{"compound": "sodium zinc hafnium oxide Na₂ZnHfO₄", "space_group": "C2/m", "system": "(010) facet, 6.3 Å thin film", "method": "r2SCAN", "surface energy σ [J m-2]": 1.43}
{"compound": "Ge1 Mg1 N2", "space_group": "R3m", "method": "PET-MAD-S 1.6 (machine-learned potential)", "remark": "without LO-TO splitting", "ω_max(Γ) [cm^-1]": 854}
{"compound": "Hf1 O8 Si2 Zr1", "space_group": "I4̄m2", "method": "SevenNet-0 (machine-learned potential)", "mean atomic volume [Å^3/atom]": 11.2}
{"compound": "zinc indium aluminum oxide ZnInAlO₄", "space_group": "R3m", "system": "(112̄0) facet, 6.6 Å thin film", "method": "WC", "ionisation energy [eV]": 6.21}
{"compound": "S1 Se1 Sn2", "space_group": "Amm2", "method": "rev-vdW-DF2", "remark": "doubtful: the k-points may have missed a band edge, or a crossing of bands", "computed E_gap [eV]": 0.40}
{"compound": "hafnium zirconium titanium nitride HfZrTi₂N₄", "space_group": "I4/mmm", "system": "Ta at the Hf position (Ta_Hf), 1 of 4 replaced", "method": "PBEsol", "N(E) within ~0.4 eV of EF [states/eV per atom]": 0.416}
{"compound": "C1 Si7", "space_group": "P1̄", "system": "N at the C position (N_C), 1 of 4 replaced", "method": "optB88-vdW", "N(E) within ~0.4 eV of EF [states/eV per atom]": 0.123}
{"compound": "spinel Sn3N4", "space_group": "Fd-3m", "system": "neutral Sn vacancy (6-fold site), 28-atom cell, Sn-rich", "method": "PBEsol", "remark": "doubtful", "defect formation energy [eV]": 7.88}
{"compound": "zirconium titanium nitride ZrTi₂N₃", "space_group": "Immm", "system": "(001) facet, 4.6 Å thin film", "method": "PBEsol", "surface energy σ [J m-2]": 3.20}
{"compound": "zinc-blende SnC (110) surface", "system": "5.3 Å film with H-terminated surfaces", "method": "HSE06@PBE", "computed E_gap [eV]": 3.06}
{"compound": "scandium indium nitride Sc₃InN₄", "space_group": "P4̄3m", "method": "PBE", "density ρ [g/cm3]": 4.236, "mean nearest-neighbour (NN) spacing [angstrom]": 2.125, "unit-cell parameter a [angstrom]": 4.930, "average nearest-neighbor distance around Sc (CN = 4) [angstrom]": 2.114, "average nearest-neighbor distance around In (CN = 4) [angstrom]": 2.199}
{"compound": "ullmannite (NiSbS)", "system": "(001) facet, 8.8 Å thin film", "method": "LDA", "N(E) within ~0.2 eV of EF [states/eV per atom]": 0.474}
{"compound": "tungsten hafnium selenide WHf₃Se₈", "space_group": "Pmm2", "system": "S at the Se position (S_Se) (site 2 of 4), 1 of 16 replaced", "method": "PBE+D3(BJ)", "ΔE_sub [eV]": -0.55}
{"compound": "hafnium tantalum niobium carbide HfTaNbC₃", "space_group": "P3m1", "method": "PBEsol", "unit-cell parameter a [angstrom]": 3.181, "c-axis lattice parameter [angstrom]": 7.778, "density ρ [g/cm3]": 11.90, "mean nearest-neighbour (NN) spacing [angstrom]": 2.235, "minimum distance between any two atoms [angstrom]": 2.214}
{"compound": "tetragonal YC₂", "system": "neutral Y vacancy defect (Vac_Y), 24-site supercell", "method": "r2SCAN", "average displacement of first-nearest-neighbor atoms away from the defect site [angstrom]": 0.056, "largest displacement magnitude among host-lattice atoms [angstrom]": 0.069}
{"compound": "C2 Mo1 Si1", "space_group": "P3m1", "system": "Nb at the Mo position (Nb_Mo) (site 1 of 2), 1 of 8 replaced", "method": "PW91", "remark": "doubtful: it includes the strain energy of another functional's geometry", "ΔE_sub [eV]": -0.60}
{"compound": "ZrVS4", "space_group": "Pc", "method": "PBEsol+U", "largest atomic spin magnetic moment [μB]": 1.563}
{"compound": "Co4 Ir1 Ni2 Pt1 Si8", "space_group": "Cm", "method": "PET-OMat-S (machine-learned potential)", "ΔHf [eV atom⁻¹]": -0.56}
{"compound": "Ni2 S1 Se1 (112̄0) surface", "space_group": "P6̄m2", "system": "3.6 Å thin film", "method": "CHGNet 0.3.0 (machine-learned potential)", "surface energy σ [J m-2]": 0.02}
{"compound": "NbRu₂Al intermetallic", "space_group": "P4/mmm", "method": "PBEsol", "N(E) within ~0.2 eV of EF [states/eV per atom]": 0.291, "Fermi-surface average of vF [10⁵ m/s]": 4.628}
{"compound": "C2 Hf1 Si1 (112̄0) surface", "space_group": "P3m1", "system": "8.3 Å thin film", "method": "PBEsol", "ionisation energy [eV]": 3.87}
{"compound": "potassium tin phosphide KSnP", "space_group": "P6₃mc", "system": "neutral Sn vacancy defect (Vac_Sn), 24-site supercell", "method": "PBE0", "computed maximum bandgap in the neighbourhood of the Fermi energy [eV]": 0.473, "computed HOMO-LUMO gap [eV]": 0.000, "total spin magnetic moment of the cell [μB]": 2, "largest atomic spin magnetic moment [μB]": 0.271}
{"compound": "CdZn3S2Se2", "space_group": "P3m1", "method": "PBEsol", "unit-cell parameter a [angstrom]": 3.946, "c-axis lattice parameter [angstrom]": 13.11}
{"compound": "diamond (C)", "system": "substitutional B impurity (B_C), 1 of 32 replaced", "method": "HSE06", "computed maximum bandgap in the neighbourhood of the Fermi energy [eV]": 4.920, "computed HOMO-LUMO gap [eV]": 0.000, "observed": "undoped C (diamond, Fd-3m): band gap 5.5 eV (300 K)"}